Simulation summary

We ran r2SCAN meta-GGA on BaMnCoGa2P (space group P4/nmm) and found that its theoretical density is 5.75 g/cc, its formation energy ΔEcp relative to the most competing phases is 125 meV/atom, its cohesive energy is 3.70 eV atom⁻¹ and its N(EF) is 0.29 per eV per atom.
When YScHfSe5 (space group P3m1) is calculated with r2SCAN+rVV10, the theoretical density is 5.64 g/cc, the formation energy ΔEcp relative to the most competing phases is 81 meV/atom and the cohesive energy is 5.40 eV atom⁻¹.
When Mn3Cu2 (space group I4/mmm) is calculated with r2SCAN meta-GGA, the theoretical density is 7.26 g/cc, the formation energy ΔEcp relative to the most competing phases is 37 meV/atom, the cohesive energy is 3.57 eV atom⁻¹ and the N(EF) is 0.53 per eV per atom.
When CaMg3VO5 (space group R3m) is calculated with r2SCAN+U, the theoretical density is 3.95 g/cc and the formation energy ΔEcp relative to the most competing phases is 57 meV/atom.